{"formula": "Si0.5Ge0.5(100)-(2×1), with one H on each dimer atom", "case": "reaction Si-H* + SiH3Cl → Si-Cl* + SiH4, 1.22 nm² cell", "xc": "r2SCAN+rVV10", "remark": "one random arrangement of the alloy", "bond distance of the new Si-Cl bond in the final state [angstrom]": 2.08}